Calculated properties

Formula; Symmetry; Case; Functional; Remark; Result
(010) AgPt₅ surface; No. 65; 11.8 Å slab; vdW-DF-C09; doubtful: it includes the strain energy of another functional's geometry; γ_surf 2.60 J/m2
(110) ordered LaP₀.₂Sb₀.₈ surface; No. 139; 12.7 Å slab; r2SCAN; -; electronic density of states near the Fermi level (within about 0.2 eV) 0.054 states/eV per atom
ordered Hg₀.₅Zn₀.₅Se; No. 33; -; MACE-MPA-0 (machine-learned potential); -; bulk elastic modulus 48 GPa
(101) Pd₄Ti₃ surface; No. 139; 9.6 Å slab; r2SCAN; -; electronic density of states near the Fermi level (within about 0.2 eV) 0.708 states/eV per atom
CaLa₂Zn; No. 123; point defect La_Ca⁰, supercell of 32 atoms; PBEsol; -; electronic density of states near the Fermi level (within about 0.4 eV) 1.244 states/eV per atom
Br₅Cs₂ITh; No. 107; point defect Sr_Cs, 1/8 substitution; r2SCAN; -; ΔV/V (per-atom volumes) 0.379 %
Pd₃Pt₄Ru; No. 139; point defect Pd_Ru⁰, supercell of 32 atoms; r2SCAN; -; "average outward movement of the atoms coordinating the defect site 0.025 Å; maximum host-atom displacement 0.035 Å"
gamma2-Mn5Al8; R3m; Li substituting for Al (next to 7 Al and 5 Mn), 1 in 16; PBEsol; doubtful; electronic density of states near the Fermi level (within about 0.4 eV) 0.701 states/eV per atom
(101) La₂O₅Re surface; No. 87; 9.9 Å slab; optPBE-vdW; -; workfunction 3.44 eV
(010) Ag₂SSe₂Sn surface; No. 36; 10.9 Å slab; r2SCAN+rVV10; -; ionization energy 5.72 eV
GaSb₂Ti₃Zr₃; No. 189; -; PBEsol; -; "electronic density of states near the Fermi level (within about 0.4 eV) 0.599 states/eV per atom; Hill-averaged shear modulus G_H 67.45 GPa; Young's modulus (Voigt–Reuss–Hill average) 172.0 GPa; stiffness matrix element C11 218.0 GPa; stiffness matrix element C12 82.61 GPa; stiffness matrix element C13 95.57 GPa"
Bi₂PdZr₆; No. 157; point defect Pb_Bi, 1/6 substitution; r2SCAN; -; substitution energy 0.33 eV